First-principles data

gas-phase reaction WOI → WO + I / ωB97M-V//PBE0-D3(BJ) (remark: not checked against measurements; spin-orbit coupling is treated only roughly; a ground state's spin is unsure) / reaction enthalpy at 298 K: 284.6 kJ/mol
metathesis reaction MoCl$_4$ + SiH$_2$I$_2$ → MoCl$_3$I + SiH$_2$ClI in the gas phase / PBE0-D3(BJ)//ωB97X-D3(BJ) (remark: not checked against measurements) / reaction enthalpy at 298 K: -19.7 kJ/mol
reaction Pt(CH$_2$CHCH$_2$)$_2$(g) + Si$_2$H$_6$(g) → Pt(CH$_2$CHCH$_2$)(SiH$_3$)(g) + SiH$_3$CH$_2$CHCH$_2$(g) / ωB97M-V//ωB97X-D3(BJ) (remark: not checked against measurements) / reaction enthalpy at 298 K: 53.1 kJ/mol / Gibbs energy of reaction at 100 °C and 1 bar: 29.8 kJ/mol / Gibbs energy of reaction at 200 °C and 1 bar: 24.6 kJ/mol / Gibbs energy of reaction at 300 °C and 1 bar: 19.7 kJ/mol / Gibbs energy of reaction at 400 °C and 1 bar: 14.9 kJ/mol
gas-phase reaction Sn(OtBu)4 + HF → SnF(OtBu)3 + tBuOH / ωB97M-V//PBE0-D3(BJ) (remark: not checked against measurements) / reaction enthalpy at 298 K: -22.2 kJ/mol / Gibbs energy of reaction at 298 K and 1 bar: -38 kJ/mol / Gibbs energy of reaction at 500 K and 1 bar: -51 kJ/mol / Gibbs energy of reaction at 700 K and 1 bar: -63 kJ/mol
the gas-phase reaction ScCp2Cl → ScCp2 + Cl / optB88-vdW//PBE0-D3(BJ) (remark: not checked against measurements) / reaction enthalpy at 298 K: 482.9 kJ/mol
the gas-phase reaction Zr(N(CH3)2)3Cp → Zr(N(CH3)2)3 + Cp / r2SCAN-D4//PBE0-D3(BJ) (remark: not checked against measurements) / reaction enthalpy at 298 K: 379.6 kJ/mol
gas-phase reaction Sc(iPr)3 → ScH(iPr)2 + propene / PBE0-D3(BJ) (remark: not checked against measurements) / reaction enthalpy at 298 K: 108.7 kJ/mol / reaction entropy at 298 K and 1 bar: 158 J/(mol K)
metathesis reaction HfI$_4$ + AlH$_3$ → HfHI$_3$ + AlH$_2$I in the gas phase / r2SCAN-D4//ωB97X-D3(BJ) (remark: not checked against measurements) / reaction enthalpy at 298 K: 38.3 kJ/mol
abstraction AlH(CH$_3$)$_2$(g) + Cl(g) → Al(CH$_3$)$_2$(g) + HCl(g) / r2SCAN-D4//ωB97X-D3(BJ) / reaction enthalpy at 298 K: -87.1 kJ/mol
gas-phase reaction CH2CHNCH2 → CH2CNCH2 + H / rev-vdW-DF2//PBE0-D3(BJ) (remark: not checked against measurements) / reaction enthalpy at 298 K: 385.0 kJ/mol
gas-phase abstraction Ir(EtCp)(cod) + CH3 → Ir(cyclo[C(CH2CH2)CHCHCHCH])(cod) + CH4, cod: 1,5-cyclooctadiene / PW6B95-D3(BJ)//ωB97X-D3(BJ) (remark: the same calculation in ωB97M-V missed its lab check on transition metals' reaction enthalpies) / reaction enthalpy at 298 K: -18.6 kJ/mol
gas-phase reaction Al(CH3CH(CH2)CH3)2(N(CH3)2) → Al(CH3CH(CH2)CH3)(N(CH3)2) + CH3CH(CH2)CH3 / ωB97M-V//PBE0-D3(BJ) (remark: not checked against measurements) / reaction enthalpy at 298 K: 345.5 kJ/mol
gas-phase reaction HfCp2Cl2 → HfCpCl2 + Cp / RPBE//PBE0-D3(BJ) (remark: not checked against measurements) / reaction enthalpy at 298 K: 288.6 kJ/mol
the gas-phase reaction Al(CH3)ClF → AlCl + CH3F / r2SCAN+rVV10//PBE0-D3(BJ) (remark: not checked against measurements) / reaction enthalpy at 298 K: 365.4 kJ/mol
gas-phase reaction CH3C(O)OH + cyclo[OSiH2OSiH2] → CH3C(O)OSiH2OSiH2OH, second reactant: a molecular model of a siloxane ring of two Si; surface modeled: silica / PW6B95-D3(BJ)//ωB97X-D3(BJ) (remark: not checked against measurements) / reaction enthalpy at 298 K: -127.7 kJ/mol
silylation channel of the gas-phase AlCl3 + Si2H6 reaction leading to Al(SiH3)Cl2 + SiH3Cl / PW6B95-D3(BJ)//ωB97X-D3(BJ) (remark: not checked against measurements) / reaction enthalpy at 298 K: 50.2 kJ/mol
the gas-phase reaction Ru(EtCp)(dmpd) + HF → Ru(EtCp)F + Hdmpd, dmpd: 2,4-dimethylpentadienyl / ωB97M(2)//PBE0-D3(BJ) (remark: not checked against measurements) / reaction enthalpy at 298 K: 195.1 kJ/mol
reaction MoCl$_5$(g) + Si$_2$H$_6$(g) → Mo(SiH$_3$)Cl$_4$(g) + SiH$_3$Cl(g) / ωB97M-V//ωB97X-D3(BJ) (remark: not checked against measurements) / reaction enthalpy at 298 K: -73.5 kJ/mol / Gibbs energy of reaction at 100 °C and 1 bar: -76.8 kJ/mol / Gibbs energy of reaction at 200 °C and 1 bar: -77.2 kJ/mol / Gibbs energy of reaction at 300 °C and 1 bar: -77.5 kJ/mol / Gibbs energy of reaction at 400 °C and 1 bar: -77.6 kJ/mol
the gas-phase protolysis Ir(EtCp)(cod) + HCOOH → Ir(HCOO)(cod) + EtCpH, EtCpH: 1-ethylcyclopentadiene, cod: 1,5-cyclooctadiene / ωB97M-V//ωB97X-D3(BJ) (remark: this method missed its lab check on transition metals' reaction enthalpies) / reaction enthalpy at 298 K: 96.5 kJ/mol / Gibbs energy of reaction at 100 °C and 1 bar: 88.7 kJ/mol / Gibbs energy of reaction at 200 °C and 1 bar: 86.3 kJ/mol / Gibbs energy of reaction at 300 °C and 1 bar: 83.9 kJ/mol / Gibbs energy of reaction at 400 °C and 1 bar: 81.5 kJ/mol
gas-phase reaction Ta(OEt)5 + H2 → TaH(OEt)4 + EtOH / r2SCAN-D4//PBE0-D3(BJ) (remark: not checked against measurements) / reaction enthalpy at 298 K: 130.2 kJ/mol
homogeneous gas-phase protolytic reaction between WOF$_4$ and HCl producing WOClF$_3$ and HF / PW6B95-D3(BJ)//ωB97X-D3(BJ) (remark: the same calculation in ωB97M-V missed its lab check on transition metals' reaction enthalpies) / reaction enthalpy at 298 K: 22.8 kJ/mol
gas-phase reaction BH3 → BH + H2 / rev-vdW-DF2//PBE0-D3(BJ) (remark: not checked against measurements) / reaction enthalpy at 298 K: 353.6 kJ/mol
vapor-phase conversion of CuCl into Cu(SiH$_2$Cl)Cl$_2$ via SiH$_2$Cl$_2$ oxidative addition / r2SCAN-D4//ωB97X-D3(BJ) (remark: the same calculation in ωB97M-V missed its lab check on transition metals' reaction enthalpies; a species has a lower, rearranged form; a species is a high-lying triplet, not what would really form) / reaction enthalpy at 298 K: 120.4 kJ/mol
gas-phase reaction Si3H8 → SiH3SiH + SiH4 / rev-vdW-DF2//PBE0-D3(BJ) / reaction enthalpy at 298 K: 222.9 kJ/mol